DFT results

formula; space group; system; theory; intrinsic resistivity at 300 K [μΩ-cm]
ZrCuPdAl; F-43m; on the lattice of ZrIrPdAl; r2SCAN; 47.1